Calculated properties

formula; case; functional; remark; energy required to break the bond at T = 0 K [eV]
gas-phase dissociation ZrCpBr3 → ZrBr3 + Cp; -; PBE0-D3(BJ)//ωB97X-D3(BJ); not checked against measurements; 4.21
gas-phase dissociation SeEtCl → SeEt + Cl; -; r2SCAN-D4//ωB97X-D3(BJ); not checked against measurements; 2.70
the gas-phase dissociation BHI2 → BHI + I; -; r2SCAN-D4//ωB97X-D3(BJ); not checked against measurements; 3.43
the gas-phase dissociation TMDSO → CH3SiHOSiH(CH3)2 + CH3; parent molecule: 1,1,3,3-tetramethyldisiloxane; B2GP-PLYP-D3(BJ)//ωB97X-D3(BJ); not checked against measurements; 3.87
gas-phase dissociation ZrCl3(OPh) → ZrCl3 + OPh; -; PBE0-D3(BJ)//ωB97X-D3(BJ); not checked against measurements; 4.12
gas-phase dissociation SiH3(CH2Ph) → SiH3 + CH2Ph; -; CCSD(T)//ωB97X-D3(BJ); not checked against measurements; 3.22
gas-phase dissociation TaCl2(OEt) → TaCl2 + OEt; -; CCSD(T)//ωB97X-D3(BJ); "not checked against measurements; a ground state's spin is unsure; a structure keeps a stray imaginary mode"; 5.21
gas-phase dissociation SiMe2(iPr) → SiMe(iPr) + CH3; -; PBE0-D3(BJ)//ωB97X-D3(BJ); not checked against measurements; 2.85
the gas-phase dissociation SiMe2(SH) → SiMe2 + SH; -; B2GP-PLYP-D3(BJ)//ωB97X-D3(BJ); not checked against measurements; 2.89
the gas-phase dissociation SiMe3(NMe2) → SiMe3 + NMe2; -; CCSD(T)//ωB97X-D3(BJ); not checked against measurements; 4.12
gas-phase dissociation AlMe2(acac) → AlMe2 + acac; acac: acetylacetonato; ωB97M-V//ωB97X-D3(BJ); not checked against measurements; 5.99
the gas-phase dissociation WF6(PMe3) → WF6 + PMe3; -; PBE0-D3(BJ)//ωB97X-D3(BJ); not checked against measurements; 0.69
the gas-phase dissociation Sb(OEt) → Sb + OEt; -; PBE0-D3(BJ)//ωB97X-D3(BJ); "not checked against measurements; a structure keeps a stray imaginary mode"; 2.37
gas-phase dissociation RhMe2 → RhMe + CH3; -; ωB97M-V//ωB97X-D3(BJ); "not checked against measurements; a ground state's spin is unsure"; 2.32
the gas-phase dissociation NsBu2 → CH3CHNCH(CH3)CH2CH3 + C2H5; parent molecule: di-sec-butylaminyl radical; PBE0-D3(BJ)//ωB97X-D3(BJ); not checked against measurements; 0.83
gas-phase NbFCl4 fragmenting into NbCl4 and atomic fluorine; -; ωB97M-V//ωB97X-D3(BJ); not checked against measurements; 4.41
the gas-phase dissociation RhF2(NH2) → RhF2 + NH2; -; B2GP-PLYP-D3(BJ)//ωB97X-D3(BJ); "not checked against measurements; a ground state's spin is unsure"; 1.84
the gas-phase dissociation GaMe2(NH3) → GaMe2 + NH3; -; ωB97M-V//ωB97X-D3(BJ); not checked against measurements; 0.53
Y(SH) + SH dissociation channel of the isolated Y(SH)2 molecule; -; B2GP-PLYP-D3(BJ)//ωB97X-D3(BJ); not checked against measurements; 3.64
gas-phase IrOF3 fragmenting into IrOF2 and atomic fluorine; -; B2GP-PLYP-D3(BJ)//ωB97X-D3(BJ); not checked against measurements; 2.98
SO2(OH) + OH dissociation channel of the isolated H2SO4 molecule; parent molecule: sulfuric acid; r2SCAN-D4//ωB97X-D3(BJ); not checked against measurements; 3.61
the gas-phase dissociation MoCpH(CO)2 → MoH(CO)2 + Cp; -; B2GP-PLYP-D3(BJ)//ωB97X-D3(BJ); "not checked against measurements; a ground state's spin is unsure"; 4.55
gas-phase dissociation ZrCl2(NEt2) → ZrCl2 + NEt2; -; ωB97M-V//ωB97X-D3(BJ); not checked against measurements; 4.08
the gas-phase dissociation C2F5CH=CH2 → CF3CFCHCH2 + F; parent molecule: 3,3,4,4,4-pentafluoro-1-butene; ωB97M-V//ωB97X-D3(BJ); not checked against measurements; 4.43
gas-phase dissociation Rh(Me-amd)(C2H4)2 → Rh(Me-amd)(C2H4) + C2H4; Me-amd: N,N'-dimethylacetamidinato; r2SCAN-D4//ωB97X-D3(BJ); not checked against measurements; 1.78
bond breaking in a free WCl molecule to give neutral W and Cl atoms; -; B2GP-PLYP-D3(BJ)//ωB97X-D3(BJ); "not checked against measurements; a ground state's spin is unsure"; 4.32
the gas-phase dissociation Ru(allyl)2(CO) → Ru(allyl)2 + CO; -; r2SCAN-D4//ωB97X-D3(BJ); "not checked against measurements; a ground state's spin is unsure"; 2.23
Zr(OH)2 + OH dissociation channel of the isolated Zr(OH)3 molecule; -; B2GP-PLYP-D3(BJ)//ωB97X-D3(BJ); "not checked against measurements; a ground state's spin is unsure"; 5.75
the gas-phase dissociation MgCl(NCO) → MgCl + NCO; -; ωB97M-V//ωB97X-D3(BJ); not checked against measurements; 4.75
ZrF4 + CO dissociation channel of the isolated ZrF4(CO) molecule; -; ωB97M-V//ωB97X-D3(BJ); not checked against measurements; 0.27
the gas-phase dissociation InF3(C2H4) → InF3 + C2H4; -; r2SCAN-D4//ωB97X-D3(BJ); not checked against measurements; 0.80
gas-phase dissociation dmae → (CH3)2NCH2CHO + H; parent molecule: 2-dimethylaminoethoxyl radical; ωB97M-V//ωB97X-D3(BJ); not checked against measurements; 0.77